Within r2SCAN meta-GGA, AlHfRu2 in P4/mmm is found to have a principal component of the electric field gradient at the ruthenium site of -5.68 ×10²¹ V/m², a Ru quadrupolar asymmetry parameter η_Q of 0.02, a magnitude of the Ru quadrupole coupling constant of 63.2 MHz, a maximum ruthenium nuclear quadrupole resonance (NQR) frequency of 19.0 MHz, a principal component of the electric field gradient at the hafnium site of 2.57 ×10²¹ V/m² and a Hf quadrupolar asymmetry parameter η_Q of 0.00. Within r2SCAN meta-GGA, ZnRh4La2As3 in P-4m2 is found to have a principal component of the electric field gradient at the lanthanum site of -1.12 ×10²¹ V/m², a La quadrupolar asymmetry parameter η_Q of 0.39, a magnitude of the La quadrupole coupling constant of 5.59 MHz, a maximum lanthanum nuclear quadrupole resonance (NQR) frequency of 1.18 MHz, a principal component of the electric field gradient at the zinc site of 1.53 ×10²¹ V/m² and a Zn quadrupolar asymmetry parameter η_Q of 0.00. LaSF (lanthanum fluorosulfide) in P-6m2 was studied in r2SCAN meta-GGA, where its principal component of the electric field gradient at the lanthanum site equals 14.7 ×10²¹ V/m², its La quadrupolar asymmetry parameter η_Q equals 0.00, its magnitude of the La quadrupole coupling constant equals 73.0 MHz, its maximum lanthanum nuclear quadrupole resonance (NQR) frequency equals 15.6 MHz, its principal component of the electric field gradient at the sulfur site equals 1.00 ×10²¹ V/m² and its S quadrupolar asymmetry parameter η_Q equals 0.00. Within r2SCAN meta-GGA, MgAg2BaF6 in P2_1/c is found to have a principal component of the electric field gradient at the magnesium site of -0.95 ×10²¹ V/m², a Mg quadrupolar asymmetry parameter η_Q of 0.52, a magnitude of the Mg quadrupole coupling constant of 4.58 MHz and a maximum magnesium nuclear quadrupole resonance (NQR) frequency of 1.31 MHz. Within r2SCAN meta-GGA, AlNi4As3 in P-6m2 is found to have a principal component of the electric field gradient at the aluminum site of 1.86 ×10²¹ V/m², an Al quadrupolar asymmetry parameter η_Q of 0.00, a magnitude of the Al quadrupole coupling constant of 6.61 MHz and a maximum aluminum nuclear quadrupole resonance (NQR) frequency of 1.98 MHz. AcSbO2Se in Cmcm was studied in r2SCAN meta-GGA, where its principal component of the electric field gradient at the actinium site equals 9.05 ×10²¹ V/m², its Ac quadrupolar asymmetry parameter η_Q equals 0.17, its principal component of the electric field gradient at the antimony site equals -23.8 ×10²¹ V/m², its Sb quadrupolar asymmetry parameter η_Q equals 0.16, its magnitude of the Sb quadrupole coupling constant equals 312 MHz and its maximum antimony nuclear quadrupole resonance (NQR) frequency equals 93.2 MHz. Ti3Ge in Pm-3m was studied in r2SCAN meta-GGA, where its principal component of the electric field gradient at the titanium site equals -5.27 ×10²¹ V/m², its Ti quadrupolar asymmetry parameter η_Q equals 0.00, its magnitude of the Ti quadrupole coupling constant equals 31.5 MHz, its maximum titanium nuclear quadrupole resonance (NQR) frequency equals 6.75 MHz and its principal component of the electric field gradient at the germanium site equals 0.00 ×10²¹ V/m². Within r2SCAN+rVV10, CuLaI in P-3m1 is found to have a principal component of the electric field gradient at the lanthanum site of -9.99 ×10²¹ V/m², a La quadrupolar asymmetry parameter η_Q of 0.00, a magnitude of the La quadrupole coupling constant of 49.8 MHz, a maximum lanthanum nuclear quadrupole resonance (NQR) frequency of 10.7 MHz, a principal component of the electric field gradient at the copper site of 3.84 ×10²¹ V/m² and a Cu quadrupolar asymmetry parameter η_Q of 0.00. Within r2SCAN+rVV10, SnMnCu2TeSe3 in Cm is found to have a principal component of the electric field gradient at the copper site of -0.84 ×10²¹ V/m², a Cu quadrupolar asymmetry parameter η_Q of 0.99, a magnitude of the Cu quadrupole coupling constant of 4.47 MHz, a maximum copper nuclear quadrupole resonance (NQR) frequency of 2.57 MHz, a principal component of the electric field gradient at the manganese site of 1.56 ×10²¹ V/m² and a Mn quadrupolar asymmetry parameter η_Q of 0.38. Within r2SCAN meta-GGA, Pd9TiTe2 in P4/mmm is found to have a principal component of the electric field gradient at the titanium site of 0.35 ×10²¹ V/m², a Ti quadrupolar asymmetry parameter η_Q of 0.00, a magnitude of the Ti quadrupole coupling constant of 2.09 MHz and a maximum titanium nuclear quadrupole resonance (NQR) frequency of 0.448 MHz. Within r2SCAN+rVV10, Na3Sn4Cl12 in Im-3 is found to have a principal component of the electric field gradient at the chlorine site of 11.8 ×10²¹ V/m², a Cl quadrupolar asymmetry parameter η_Q of 0.39, a magnitude of the Cl quadrupole coupling constant of 23.3 MHz and a maximum chlorine nuclear quadrupole resonance (NQR) frequency of 11.9 MHz. Within r2SCAN+U, LiTl3Mn2Cl9 in P-3m1 is found to have a principal component of the electric field gradient at the lithium site of -0.01 ×10²¹ V/m², a principal component of the electric field gradient at the manganese site of 0.40 ×10²¹ V/m², a Mn quadrupolar asymmetry parameter η_Q of 0.00, a magnitude of the Mn quadrupole coupling constant of 3.16 MHz and a maximum manganese nuclear quadrupole resonance (NQR) frequency of 0.947 MHz. IrGdRb2O6 in Fm-3m was studied in r2SCAN meta-GGA, where its principal component of the electric field gradient at the rubidium site equals -0.24 ×10²¹ V/m², its Rb quadrupolar asymmetry parameter η_Q equals 0.00, its magnitude of the Rb quadrupole coupling constant equals 0.778 MHz, its maximum rubidium nuclear quadrupole resonance (NQR) frequency equals 0.389 MHz, its principal component of the electric field gradient at the gadolinium site equals -0.29 ×10²¹ V/m² and its Gd quadrupolar asymmetry parameter η_Q equals 0.00. Within r2SCAN meta-GGA, Ta3YO9 in P2_1/m is found to have a principal component of the electric field gradient at the yttrium site of 4.57 ×10²¹ V/m² and an Y quadrupolar asymmetry parameter η_Q of 0.55. HfPu2NiS5 in Cmc2_1 was studied in r2SCAN meta-GGA, where its principal component of the electric field gradient at the nickel site equals 2.57 ×10²¹ V/m², its Ni quadrupolar asymmetry parameter η_Q equals 0.37, its magnitude of the Ni quadrupole coupling constant equals 10.1 MHz, its maximum nickel nuclear quadrupole resonance (NQR) frequency equals 5.16 MHz, its principal component of the electric field gradient at the hafnium site equals -11.4 ×10²¹ V/m² and its Hf quadrupolar asymmetry parameter η_Q equals 0.65. Within r2SCAN+rVV10, In2Ca6NSe in Fm-3m is found to have a principal component of the electric field gradient at the calcium site of -6.41 ×10²¹ V/m², a Ca quadrupolar asymmetry parameter η_Q of 0.00, a magnitude of the Ca quadrupole coupling constant of 6.32 MHz, a maximum calcium nuclear quadrupole resonance (NQR) frequency of 1.35 MHz, a principal component of the electric field gradient at the indium site of 0.083 ×10²¹ V/m² and an In quadrupolar asymmetry parameter η_Q of 0.00.